Formula & Symmetry & System & Functional & Remark & Isotropic ¹⁷⁷Hf hyperfine coupling a [MHz] & Axial ¹⁷⁷Hf hyperfine coupling b (A∥ = a + 2b) [MHz] \\
\hline
monoclinic hafnia & P21/c, no. 14 & Sc–Ti defect pair (Sc_Hf–Ti_Hf), charge 0, spin 1/2, about C1 symmetry, nucleus: Hf with 7 O at 2.05 to 2.23 Å, 2.23 Å from the atom with the most spin & DFT-HSE06 & a lower, rearranged state exists; the isotropic part lacks core polarization & -16.1 & -0.62 \\